DFT results

| compound | space group | system | functional | calculated smallest direct gap [eV] | observed |
|---|---|---|---|---|---|
| 8H-silicon carbide | - | +1.8% shear deformation between [11-20] and [1-100] | LDA | 2.775 | unstrained SiC (cubic, F-43m): smallest direct gap = 6.0 eV (300 K) |
| Ca2UP2O10 | C2/m, #12 | - | HSE06 | 4.137 | - |